With PBEsol, we obtain for a Cr interstitial defect in c-BN (electrically neutral) (remark: from a small supercell, whose images affect the defect strongly) a distance between Cr and its nearest B neighbour of 1.79 Å, a 2nd to 3rd shortest Cr–B interatomic distance of 1.81 Å, a 4th shortest Cr–B interatomic distance of 1.83 Å, a d(Cr–N) for the 2 closest N atoms of 1.94 Å, a 3rd shortest Cr–N interatomic distance of 1.95 Å and a Cr–N distance (4th to 5th nearest N atoms) of 1.97 Å.